1. iron nickel boride (Fe2NiB) (Pnma): r²SCAN second-order elastic constant C11 301 GPa, second-order elastic constant C12 137 GPa, second-order elastic constant C13 195 GPa, second-order elastic constant C22 375 GPa, second-order elastic constant C23 122 GPa, second-order elastic constant C33 260 GPa
2. strontium yttrium iron oxide (Sr2YFe3O8) (P4/mmm): r2SCAN+U second-order elastic constant C11 264 GPa, second-order elastic constant C12 154 GPa, second-order elastic constant C13 87.0 GPa, second-order elastic constant C33 196 GPa, second-order elastic constant C44 63.5 GPa, second-order elastic constant C66 125 GPa
3. Hf3Ir5B2 (P4/mbm): r²SCAN second-order elastic constant C11 466 GPa, second-order elastic constant C12 176 GPa, second-order elastic constant C13 178 GPa, second-order elastic constant C33 450 GPa, second-order elastic constant C44 126 GPa, second-order elastic constant C66 166 GPa
4. BaHfS3 (barium hafnium sulfide) (C2/m): r2SCAN+rVV10 second-order elastic constant C11 78.9 GPa, second-order elastic constant C12 25.9 GPa, second-order elastic constant C13 18.9 GPa, second-order elastic constant C22 88.4 GPa, second-order elastic constant C23 18.5 GPa, second-order elastic constant C33 151 GPa
5. platinum indium fluoride (PtInF6) (P-1): r²SCAN second-order elastic constant C24 -16.1 GPa, second-order elastic constant C25 -1.8 GPa, second-order elastic constant C26 1.0 GPa, second-order elastic constant C34 -7.1 GPa, second-order elastic constant C35 3.4 GPa, second-order elastic constant C36 -1.9 GPa
6. RbKGeSeS2 (C2/m): r2SCAN+rVV10 second-order elastic constant C44 3.0 GPa, second-order elastic constant C55 15.9 GPa, second-order elastic constant C66 5.2 GPa, second-order elastic constant C15 7.9 GPa, second-order elastic constant C25 0.2 GPa, second-order elastic constant C35 -3.5 GPa
7. C24H20BCs (cesium tetraphenylborate) (I-42m): r2SCAN+rVV10 second-order elastic constant C11 13.2 GPa, second-order elastic constant C12 7.2 GPa, second-order elastic constant C13 4.8 GPa, second-order elastic constant C33 21.6 GPa, second-order elastic constant C44 2.3 GPa, second-order elastic constant C66 8.9 GPa
8. rhodium palladium germanide (RhPdGe2) (Pmc21): r²SCAN second-order elastic constant C44 95.3 GPa, second-order elastic constant C55 90.5 GPa, second-order elastic constant C66 77.3 GPa
9. magnesium indium iridium oxide (MgIn2IrO6) (R3): r²SCAN second-order elastic constant C15 -11.3 GPa
10. Co(H2PO4)2·2H2O (P21/c): r2SCAN+U+rVV10 second-order elastic constant C44 34.8 GPa, second-order elastic constant C55 26.3 GPa, second-order elastic constant C66 27.0 GPa, second-order elastic constant C15 -12.7 GPa, second-order elastic constant C25 -6.4 GPa, second-order elastic constant C35 -19.5 GPa
11. titanium iridium nitride (Ti6IrN) (P-1): r²SCAN second-order elastic constant C45 0.4 GPa, second-order elastic constant C46 5.3 GPa, second-order elastic constant C56 12.6 GPa
12. Ba3InB9O18 (P63/m): r²SCAN second-order elastic constant C11 173 GPa, second-order elastic constant C12 58.2 GPa, second-order elastic constant C13 29.8 GPa, second-order elastic constant C33 63.5 GPa, second-order elastic constant C44 18.7 GPa